a-In–Ga–Zn–O with cation ratio In:Ga:Zn = 1:2:1, O atom (bonded to 2 In and 1 Zn; 3.11 Å from the defect) at an O vacancy (charge 0; the missing O was bonded to 2 In, 1 Ga and 1 Zn; nearest metals Zn at 1.7 Å, In at 2.1 Å, In at 2.1 Å, Ga at 2.5 Å and In at 3.3 Å)
functional: DFT-r2SCAN
remark: such values missed their lab check; a learned potential made the glass
quadrupole coupling C_Q of ¹⁷O: 4.48 MHz
field-gradient asymmetry η: 0.16

Pbcn-phase HfO2 with Ga and V substituting 9.38% and 9.38% of the cations, respectively, stress-free, Hf26Ga3V3O64 SQS supercell, one configuration
functional: DFT-r2SCAN
remark: not checked against measurements
energy relative to the polar Pca21 phase: -27.0 meV per formula unit

H-passivated Si(111) (one H per top-layer Si) after substitution of I for H at 5.2 nm⁻², recoil ejection of SiI from the surface, kick along the outward normal to the group SiI as a whole, which has 3 Si-Si bonds to the surface and whose Si lies 2.45 Å below the highest atom, 1.15 nm² cell at 0 K, one trajectory after a recoil of 29.17 eV, the departing fragment being the kicked atoms with any ligands that hung on them, less any that have broken away
functional: r2SCAN molecular dynamics
rise of the departing fragment (at 64.91 fs): 3.55 Å
rise of the departing fragment (at 74.87 fs): 4.05 Å
rise of the departing fragment (at 124.79 fs): 4.54 Å

adsorbate-free Pd(111) surface, ordered monolayer of the carboxylic acid C19H38O2 (R-COOH → RCOO* + ½ H2, R = octadecyl), 1-molecule cell, 3.81 molecules/nm²
functional: optB88-vdW on rev-vdW-DF2 geometries
remark: not checked against measurements; r2SCAN+rVV10's magnetism here may be an artefact
reaction energy per molecule (from the uncoated surface and the gas, negative if favourable): -2.48 eV

indium gallium zinc oxide (R3m), Gd at the In position (Gd_In), ordered approximant, zero net defect charge
functional: r2SCAN + T-matrix
remark: not checked against measurements; the real, disordered material conducts heat much less well
lowest resonant phonon-scattering frequency (sharp or broad, from the scattering phase shifts): 2.1 THz

hydrogen-passivated silicon (001) 2×1 surface at −3.0% strain parallel to the surface, neutral Te atom on Si's site, 2.22 nm² simulation cell
functional: r2SCAN+rVV10
mean length of the Te atom's bonds to the host (in the ninth atomic layer): 2.62 Å
mean length of the Te atom's bonds to the host (in the top atomic layer, without that site's H): 2.62 Å

near-interface O vacancy with 2 N substituted for 2 O beside it, for amorphous Al2O3 on amorphous InGa3Zn2O8, 0.7 Å into the a-Al2O3 from interface 1
functional: TASK
remark: one site in one model; one charge is only metastable; the glass itself may hold the carrier; the defect moves or rebonds away from this site; includes a wider rearrangement of the stack; an unsure charge correction; the same calculation in HSE06 missed its lab check
transition level above valence band of amorphous InGa3Zn2O8 (+6/+4): -0.56 eV

a-In–Ga–Zn–O with cation ratio In:Ga:Zn = 1:4:1, In atom (bonded to 6 O; 3.24 Å from the defect) at interstitial H (charge -1; as H on metal; nearest metals Ga at 1.6 Å, Ga at 1.8 Å, Zn at 2.8 Å, Ga at 3.1 Å and In at 3.2 Å)
functional: DFT-r2SCAN
remark: not checked against measurements; a learned potential made the glass; usually not the lowest form at this charge; without the cell's charged background, about 0.2 eV higher per unit of positive charge; with the core hole its sign may differ
initial-state In 1s binding-energy shift (relative to its element's mean in the defect-free film): 0.22 eV
initial-state In 1s binding-energy shift (relative to the same atom without the defect): -0.21 eV

second intermediate in the aqueous cleavage of the Si-Si bond of SiH2(NH2)-SiH3 (a cluster model of silicon-rich nitride) by HF, 3 further explicit waters, etchant at 1 mol/L, associative path; at this point: adduct
functional: B3LYP-D4/C-PCM
Si-Si distance (bond to the leaving group): 2.430 Å

the gas-phase dissociative ionization e⁻ + Co(NH2)(cod) → Co(cod) + NH2⁺ + 2 e⁻, cod: 1,5-cyclooctadiene
functional: PBE0-D3(BJ)//ωB97X-D3(BJ)
remark: not checked against measurements
thermochemical threshold energy at 0 K: 14.30 eV

OH-terminated α-cristobalite SiO2(101) with 4.9 OH nm⁻² as single silanols, reaction O-AlMe(OiPr)* + H2O → O-AlMe(OH)* + iPrOH (co-reactant's ligand exchange; following O-H* + AlMe2(OiPr) → O-AlMe(OiPr)* + CH4; the grafted Al is bonded to one O and one OH of the surface), computational cell spanning 1.63 nm^2
functional: rev-vdW-DF2//r2SCAN+rVV10
remark: not checked against measurements; includes a rearrangement of the surface
adsorption energy before reaction (negative if bound): -0.92 eV

NH3-assisted hydrolysis of the Si–O bond in Si(CH3)2(OH)-OSiH3 (a low-k organosilicate cluster model) in aqueous solution, associative pathway, 3 additional explicit waters, etchant concentration 1 mol/L
functional: r2SCAN-D4/SMD//B3LYP-D4
remark: this method missed its lab check
Gibbs energy of the reactant complex relative to the separated reactants (25 °C): 14.4 kJ/mol
Gibbs energy of the intermediate relative to the separated reactants (adduct, 25 °C): 73.3 kJ/mol
Gibbs energy of the second transition state relative to the separated reactants (Si-O breaks, 25 °C): 75.8 kJ/mol
Gibbs energy of the product complex relative to the separated reactants (25 °C): 14.2 kJ/mol